Computed values

1. Ruddlesden-Popper-type Ca3Sn2O7, stress-free, space group Cmc21, the ideal Ruddlesden-Popper cell's axes a ≤ b, single domain at 0 K and fixed strain: DFT (PBEsol) (remark: not checked against measurements) static κ along the a axis 14.7, ε_b(0) 14.7, static permittivity parallel to the c axis 15.1
2. perovskite polymorph of LaAlO3, stress-free, space group Imma, pseudocubic axes a ≤ b ≤ c, single domain at 0 K and fixed strain: DFT (PBEsol) static κ along the a axis 26.1, ε_b(0) 27.0, static permittivity parallel to the c axis 27.1